{"formula": "BaSrTiO4", "sg": "I4mm, No. 107", "xc": "r2SCAN meta-GGA", "√⟨u²⟩ per Cartesian component for Ba at 0 K [angstrom]": 0.034, "√⟨u²⟩ per Cartesian component for Sr at 0 K [angstrom]": 0.042, "√⟨u²⟩ per Cartesian component for Ti at 0 K [angstrom]": 0.040, "√⟨u²⟩ per Cartesian component for O at 0 K [angstrom]": 0.061}
{"formula": "InPO4", "sg": "Pnma, No. 62", "case": "p-type conduction", "xc": "r²SCAN + SOC", "thermopower at 900 K for a doping level of 1e+18 cm⁻³ [μV/K]": 818, "thermopower at 900 K for a doping level of 1e+19 cm⁻³ [μV/K]": 619, "thermopower at 900 K for a doping level of 1e+20 cm⁻³ [μV/K]": 421, "thermopower at 900 K for a doping level of 1e+21 cm⁻³ [μV/K]": 222}
{"formula": "MnO(SeO4)", "sg": "C2/c, No. 15", "case": "at a temperature of 300 K", "xc": "r²SCAN+U", "size of cubic forces relative to harmonic forces in per cent for classical thermal motion": 16, "percentage of the inverse lifetime of heat-carrying phonons due to four-phonon collisions": 11, "wave-like tunneling share of κL in percent": 4}
{"formula": "ordered Cd0.5Zn0.5Te", "sg": "R3m, No. 160", "xc": "r²SCAN+rVV10 and r²SCAN", "elastic tensor component C11 [GPa]": 72.6, "elastic tensor component C12 [GPa]": 32.8, "elastic tensor component C13 [GPa]": 30.7, "elastic tensor component C33 [GPa]": 84.0, "elastic tensor component C44 [GPa]": 15.5, "elastic tensor component C14 [GPa]": -6.3}
{"formula": "PdSO3", "sg": "P2_1/m, No. 11", "xc": "r²SCAN+rVV10", "Pd phonon band center [cm^-1]": 182, "S phonon band center [cm^-1]": 591, "O phonon band center [cm^-1]": 495}
{"formula": "BaLa2O4", "sg": "Cmcm, No. 63", "case": "p-type conduction", "xc": "r²SCAN + SOC", "thermopower at 900 K for a doping level of 1e+18 cm⁻³ [μV/K]": 818, "thermopower at 900 K for a doping level of 1e+19 cm⁻³ [μV/K]": 619, "thermopower at 900 K for a doping level of 1e+20 cm⁻³ [μV/K]": 421, "thermopower at 900 K for a doping level of 1e+21 cm⁻³ [μV/K]": 222}
{"formula": "defect chalcopyrite ZnIn2Se4", "xc": "r²SCAN and r²SCAN+rVV10", "frequency of the highest polar LO mode [cm^-1]": 239}
{"formula": "RbVP2S7", "sg": "C2, No. 5", "case": "at a temperature of 300 K", "xc": "r²SCAN+rVV10", "50% quantile of the κL-weighted phonon frequency distribution [cm^-1]": 49, "90% quantile of the κL-weighted phonon frequency distribution [cm^-1]": 246}
{"formula": "Sr2Al(CO3)F5", "sg": "P2_1/c, No. 14", "xc": "r2SCAN meta-GGA", "Sr phonon band center [cm^-1]": 138, "Al phonon band center [cm^-1]": 463, "C phonon band center [cm^-1]": 1018, "O phonon band center [cm^-1]": 517, "F phonon band center [cm^-1]": 310}
{"formula": "Ba2GeTe2S2", "sg": "P2_1/m, No. 11", "case": "at a temperature of 300 K", "xc": "r²SCAN+rVV10", "κph ∥ a [W/mK]": 1.1, "LTC along the b-axis [W/mK]": 1.4, "LTC along the c-axis [W/mK]": 1.2}
{"formula": "ScNbSi2O8", "sg": "I-4m2, No. 119", "case": "p-type conduction", "xc": "HSE06 + SOC", "thermopower at 600 K for a doping level of 1e+18 cm⁻³ [μV/K]": 739, "thermopower at 600 K for a doping level of 1e+19 cm⁻³ [μV/K]": 541, "thermopower at 600 K for a doping level of 1e+20 cm⁻³ [μV/K]": 346, "thermopower at 600 K for a doping level of 1e+21 cm⁻³ [μV/K]": 173}
{"formula": "Ca2MnN3", "sg": "C2/c, No. 15", "xc": "r2SCAN meta-GGA", "√⟨u²⟩ per Cartesian component for Ca at 0 K [angstrom]": 0.049, "√⟨u²⟩ per Cartesian component for Mn at 0 K [angstrom]": 0.036, "√⟨u²⟩ per Cartesian component for N at 0 K [angstrom]": 0.062}
{"formula": "Tb2OS2", "sg": "P2_1/c, No. 14", "xc": "r2SCAN meta-GGA", "remark": "without LO-TO splitting", "top zone-centre optical mode [cm^-1]": 523}
{"formula": "SrGeOSe2", "sg": "P212121", "xc": "r2SCAN meta-GGA", "√⟨u²⟩ per Cartesian component for Sr at 298 K [angstrom]": 0.133, "√⟨u²⟩ per Cartesian component for Ge at 298 K [angstrom]": 0.100, "√⟨u²⟩ per Cartesian component for O at 298 K [angstrom]": 0.112, "√⟨u²⟩ per Cartesian component for Se at 298 K [angstrom]": 0.127}
{"formula": "Li2GeF6", "sg": "P4_2/mnm, No. 136", "xc": "r2SCAN meta-GGA", "root mean square atomic displacement (Li, ∥ c, 298 K) [angstrom]": 0.110, "rms displacement of Li perpendicular to c at 298 K [angstrom]": 0.129, "root mean square atomic displacement (Ge, ∥ c, 298 K) [angstrom]": 0.073, "rms displacement of Ge perpendicular to c at 298 K [angstrom]": 0.077, "root mean square atomic displacement (F, ∥ c, 298 K) [angstrom]": 0.098, "rms displacement of F perpendicular to c at 298 K [angstrom]": 0.106}
{"formula": "InCrF4", "sg": "C2/c, No. 15", "xc": "r²SCAN+U and PBEsol+U", "frequency of the strongest IR mode [cm^-1]": 509, "intensity of the strongest IR band [km/mol]": 724, "IR intensity summed over all modes [km/mol]": 2388, "frequency of the highest polar LO mode [cm^-1]": 616}
{"formula": "Sn2(PO4)Cl", "sg": "Ama2, No. 40", "case": "p-type conduction", "xc": "HSE06 + SOC", "thermopower at 300 K for a doping level of 1e+18 cm⁻³ [μV/K]": 459, "thermopower at 300 K for a doping level of 1e+19 cm⁻³ [μV/K]": 267, "thermopower at 300 K for a doping level of 1e+20 cm⁻³ [μV/K]": 123, "thermopower at 300 K for a doping level of 1e+21 cm⁻³ [μV/K]": 52}
{"formula": "Sr3NiNb2O9", "sg": "P-3m1, No. 164", "xc": "r²SCAN+U", "remark": "without LO-TO splitting", "top zone-centre optical mode [cm^-1]": 851}
{"formula": "C2H7GdO8S", "sg": "P-1", "xc": "r²SCAN+rVV10", "specific heat capacity at constant volume cV (T = 298 K) [J g⁻¹ K⁻¹]": 0.684}
{"formula": "ordered In0.5Al0.5Te", "sg": "I4/mcm, No. 140", "case": "n-type carriers", "xc": "HSE06 + SOC", "thermopower at 900 K for a doping level of 1e+18 cm⁻³ [μV/K]": 18, "thermopower at 900 K for a doping level of 1e+19 cm⁻³ [μV/K]": -54, "thermopower at 900 K for a doping level of 1e+20 cm⁻³ [μV/K]": -160}
{"formula": "PtIn", "sg": "C2/m, No. 12", "xc": "r2SCAN meta-GGA", "√⟨u²⟩ per Cartesian component for Pt at 298 K [angstrom]": 0.085, "√⟨u²⟩ per Cartesian component for In at 298 K [angstrom]": 0.087}
{"formula": "Cr2GaC", "sg": "P63/mmc", "case": "at 300 K", "xc": "r2SCAN meta-GGA", "50% quantile of the κL-weighted phonon frequency distribution [cm^-1]": 109, "90% quantile of the κL-weighted phonon frequency distribution [cm^-1]": 217}
{"formula": "LiTl3Mo2O8", "sg": "P6_3mc, No. 186", "xc": "r2SCAN meta-GGA", "remark": "signs depend on the cell's orientation", "piezoelectric modulus e15 [C m⁻²]": -0.22, "piezoelectric modulus e31 [C m⁻²]": 0.31, "piezoelectric modulus e33 [C m⁻²]": -0.96}
{"formula": "elpasolite Cs2LiYCl6", "case": "p-type conduction", "xc": "HSE06 + SOC", "thermopower at 600 K for a doping level of 1e+18 cm⁻³ [μV/K]": 789, "thermopower at 600 K for a doping level of 1e+19 cm⁻³ [μV/K]": 591, "thermopower at 600 K for a doping level of 1e+20 cm⁻³ [μV/K]": 393, "thermopower at 600 K for a doping level of 1e+21 cm⁻³ [μV/K]": 196}